{"compound": "TiTaC", "space_group": "P3m1", "method": "optB88-vdW", "density of states within about 0.2 eV of the Fermi level [states/eV per atom]": 0.958, "mean Fermi velocity [10⁵ m/s]": 2.679}